Simulation summary

At the r2SCAN with half a core hole level, an O atom (of a hydroxyl; neighbours Ga at 1.95 Å (which has 4 O), In at 2.24 Å (6 O), In at 2.57 Å (5 O); H at 0.969 Å; 0.97 Å from the defect) at interstitial H (charge +1; as a hydroxyl; nearest metals Ga at 2.5 Å, In at 2.6 Å, In at 2.8 Å, Zn at 2.8 Å and Ga at 2.8 Å) in am-InGaZnO4 (spectrum broadened by 1 eV, photon energies calibrated using the experimental ZnO peak) (remark: not checked against measurements; a learned potential made the glass) shows a peak cross-section of the O K-edge absorption (1st of 3 peaks) of 1.20 Mb, a peak cross-section of the O K-edge absorption (2nd of 3 peaks) of 1.32 Mb and a peak cross-section of the O K-edge absorption (3rd of 3 peaks) of 0.65 Mb. At the LAK with a full core hole on r2SCAN geometries level, an O atom (neighbours Zn at 1.99 Å (which has 3 O), In at 2.08 Å (5 O), In at 2.11 Å (5 O), Zn at 2.42 Å (4 O); 2.39 Å from the defect) at an O vacancy (charge 0; the missing O was bonded to 1 In and 3 Zn; nearest metals Zn at 1.5 Å, Zn at 1.7 Å, Zn at 1.7 Å, Zn at 2.7 Å and In at 3.0 Å) in amorphous In-Zn-O with In:Zn = 1:1 (spectrum broadened by 1 eV, photon energies calibrated using the experimental ZnO peak) (remark: not checked against measurements; a learned potential made the glass; it may ionize in a larger cell; includes a lasting rearrangement of the glass) shows a peak cross-section of the O K-edge absorption (1st of 2 peaks) of 0.83 Mb and a peak cross-section of the O K-edge absorption (2nd of 2 peaks) of 0.50 Mb. According to r2SCAN with half a core hole, an O atom (neighbours Ga at 1.82 Å (which has 4 O), Zn at 1.98 Å (4 O), Zn at 2.04 Å (4 O), Zn at 2.13 Å (5 O)) in amorphous indium gallium zinc oxide with an atomic ratio of In:Ga:Zn = 1:1:4 (defect-free, melt-quenched sample 3, broadened by 1 eV, energy scale aligned to the experimental peak of ZnO) (remark: not checked against measurements; a learned potential made the glass) has a peak cross-section of the O K-edge absorption (1st of 3 peaks) of 1.20 Mb, a peak cross-section of the O K-edge absorption (2nd of 3 peaks) of 1.08 Mb and a peak cross-section of the O K-edge absorption (3rd of 3 peaks) of 0.49 Mb. At the LAK with a full core hole on r2SCAN geometries level, an O atom (of a hydroxyl; neighbours In at 2.18 Å (which has 5 O), In at 2.28 Å (6 O), In at 2.38 Å (5 O); H at 0.977 Å; 0.98 Å from the defect) at interstitial H (charge +1; as a hydroxyl; nearest metals In at 2.6 Å, Ga at 2.6 Å, In at 2.7 Å, Ga at 2.8 Å and In at 2.8 Å) in amorphous In-Ga-Zn oxide (In:Ga:Zn = 2:1:1) (1 eV broadening, energy scale calibrated to ZnO's measured peak) (remark: not checked against measurements; a learned potential made the glass) shows a peak cross-section of the O K-edge absorption (1st of 3 peaks) of 1.47 Mb, a peak cross-section of the O K-edge absorption (2nd of 3 peaks) of 0.76 Mb and a peak cross-section of the O K-edge absorption (3rd of 3 peaks) of 0.43 Mb. At the LAK with a full core hole on r2SCAN geometries level, an O atom (neighbours Ga at 1.83 Å (which has 4 O), In at 2.10 Å (6 O), In at 2.14 Å (5 O)) in amorphous indium gallium zinc oxide with an atomic ratio of In:Ga:Zn = 1:2:1 (defect-free, melt-quenched sample 4, broadened by 1 eV, energy scale aligned to the experimental peak of ZnO) (remark: not checked against measurements; a learned potential made the glass) shows a peak cross-section of the O K-edge absorption (1st of 4 peaks) of 1.00 Mb, a peak cross-section of the O K-edge absorption (2nd of 4 peaks) of 0.66 Mb, a peak cross-section of the O K-edge absorption (3rd of 4 peaks) of 0.42 Mb and a peak cross-section of the O K-edge absorption (4th of 4 peaks) of 0.40 Mb. According to LAK with a full core hole on r2SCAN geometries, an O atom (neighbours Zn at 1.92 Å (which has 4 O), Zn at 1.97 Å (4 O), Zn at 2.06 Å (5 O), In at 2.14 Å (5 O)) in amorphous In-Ga-Zn oxide (In:Ga:Zn = 3:1:2) (defect-free, quenched sample 3, 1 eV broadening, energy scale calibrated to ZnO's measured peak) (remark: not checked against measurements; a learned potential made the glass) has a peak cross-section of the O K-edge absorption (1st of 2 peaks) of 0.98 Mb and a peak cross-section of the O K-edge absorption (2nd of 2 peaks) of 0.55 Mb. According to r2SCAN with half a core hole, an O atom (neighbours Zn at 1.98 Å (which has 4 O), Zn at 2.00 Å (4 O), Zn at 2.06 Å (4 O), Zn at 2.09 Å (4 O)) in amorphous In-Zn oxide (In:Zn = 1:3) (defect-free, quenched sample 1, 1 eV broadening, energy scale calibrated to ZnO's measured peak) (remark: not checked against measurements; a learned potential made the glass) has a peak cross-section of the O K-edge absorption (1st of 3 peaks) of 1.18 Mb, a peak cross-section of the O K-edge absorption (2nd of 3 peaks) of 0.80 Mb and a peak cross-section of the O K-edge absorption (3rd of 3 peaks) of 0.52 Mb. According to r2SCAN with half a core hole, an O atom (neighbours Zn at 1.94 Å (which has 4 O), Zn at 2.10 Å (5 O), In at 2.18 Å (5 O), In at 2.30 Å (6 O)) in amorphous indium gallium zinc oxide with an atomic ratio of In:Ga:Zn = 1:1:2 (defect-free, melt-quenched sample 3, broadened by 1 eV, energy scale aligned to the experimental peak of ZnO) (remark: not checked against measurements; a learned potential made the glass) has a peak cross-section of the O K-edge absorption (1st of 2 peaks) of 0.87 Mb and a peak cross-section of the O K-edge absorption (2nd of 2 peaks) of 1.38 Mb.